Calculated properties

Task: estimate the rSCAN result for Zr₂Mo₂S₅Te₃ (P3m1) (remark: doubtful: it includes the strain energy of another functional's geometry).
Answer: ΔH_f -0.96 eV/atom

Q: What does SevenNet-0 (machine-learned potential) give for Mg₄Se₃S (P-43m)?
A: The ΔH_f is -1.29 eV/atom.

Q: What does DFT-PBEsol give for Mo₂AgLuO₈ (P-3m1) (pressurized to 10 GPa)?
A: The directionally averaged hole effective mass (harmonic mean) is 3.555 m_e.

Task: estimate the PET-OMat-S (machine-learned potential) result for Pb4GeS2Se3 (R-3m).
Answer: mean atomic volume 27.3 Å3/atom

Task: estimate the LC-ωPBE result for CrPbLi₂O₄ (I-42m).
Answer: lowest ω_opt(Γ) (< 0 if imaginary) -42.72 cm^-1

Q: What does DFT-r2SCAN give for Pd2AlSn (P21/c)?
A: The a-axis length is 7.037 Å, the b is 6.609 Å, the length of lattice vector c is 5.971 Å, the ρ is 8.576 g/cm^3, the average nearest-neighbour interatomic distance is 2.562 Å and the lattice parameter β (conventional cell) is 90.16 deg.

Q: What does r2SCAN+SOC give for TlCu3Se2 (C2/m)?
A: The calculated minimum direct band gap is 0.347 eV.

Q: What does DFT-r2SCAN give for YTaN2 (P3m1) (P3m1 order with 38% unlike pairs)?
A: The near-Fermi-level density of states (DOS, window half-width ≈ 0.4 eV) is 0.165 states/eV per atom and the energy per atom referenced to the P63/mmc atomic arrangement is 117.9 meV/atom.